| Formula | Symmetry | System | Functional | Remark | Result |
|---|---|---|---|---|---|
| trigonal ordered Mg0.5Zn0.5Se | P3m1 | (0001) biaxial strain, ε = -0.8% | PET-MAD-S 1.6 (machine-learned potential) | - | frequency of the lowest Γ-point optical mode (negative values denote imaginary frequencies) 55.74 1/cm |
| trigonal ordered ZnSe0.5S0.5 | P3m1 | uniaxially strained by -1% along [11-20] | r2SCAN+D3(BJ)-ATM | - | frequency of the lowest Γ-point optical mode (negative values denote imaginary frequencies) 46.02 1/cm; average high-frequency dielectric constant 5.841; mean long-wavelength refractive index 2.417 |
| tetragonal ordered Zr0.5Ti0.5Ge | P4/mmm | - | GGA-PBE | - | frequency of the lowest Γ-point optical mode (negative values denote imaginary frequencies) 89.71 1/cm |
| trigonal HfTi2W3N6 | P3m1 | - | PET-OMat-S (machine-learned potential) | - | frequency of the lowest Γ-point optical mode (negative values denote imaginary frequencies) 65.49 1/cm |
| Zn2SeTe | P3m1 | +2% biaxial strain in the (0001) plane | GGA-PBEsol | - | frequency of the lowest Γ-point optical mode (negative values denote imaginary frequencies) 44.45 1/cm |
| Rb3BrI2 | P-3m1 | - | MACE-MPA-0 (machine-learned potential) | - | frequency of the lowest Γ-point optical mode (negative values denote imaginary frequencies) 33.96 1/cm |
| ZrTiTe4 | - | sheet, +1.2% biaxial strain in its plane | GGA-PBEsol | doubtful | frequency of the lowest Γ-point optical mode (negative values denote imaginary frequencies) -201.6 1/cm |
| In3BP2As2 | Pmm2 | - | PET-OMAD-S (machine-learned potential) | - | frequency of the lowest Γ-point optical mode (negative values denote imaginary frequencies) 47.69 1/cm |
| tetragonal CoNiSi4 | P4/mmm | - | GFN1-xTB (tight binding) | - | frequency of the lowest Γ-point optical mode (negative values denote imaginary frequencies) -40.86 1/cm |
| WIn2B2 | Imm2 | - | MACE-MPA-0 (machine-learned potential) | - | frequency of the lowest Γ-point optical mode (negative values denote imaginary frequencies) 57.92 1/cm |
| trigonal ordered AlAs0.5Sb0.5 | P3m1 | - | r2SCAN meta-GGA | - | frequency of the lowest Γ-point optical mode (negative values denote imaginary frequencies) 61.69 1/cm |
| tetragonal Nb2WO6 | P42/mnm | - | PET-OMat-S (machine-learned potential) | - | frequency of the lowest Γ-point optical mode (negative values denote imaginary frequencies) 106.3 1/cm |
| cubic Pd | Fd-3m | - | GGA-PBEsol | - | frequency of the lowest Γ-point optical mode (negative values denote imaginary frequencies) -61.13 1/cm |
| cubic Mg2Si | Fm-3m | - | r2SCAN meta-GGA | - | frequency of the lowest Γ-point optical mode (negative values denote imaginary frequencies) 266.5 1/cm |
| orthorhombic ordered Sc0.8Al0.2N | Immm | - | GGA-PBEsol | - | frequency of the lowest Γ-point optical mode (negative values denote imaginary frequencies) 99.75 1/cm |
| monoclinic ordered AlP0.75Sb0.25 | Cm | - | GFN1-xTB (tight binding) | - | frequency of the lowest Γ-point optical mode (negative values denote imaginary frequencies) 39.82 1/cm |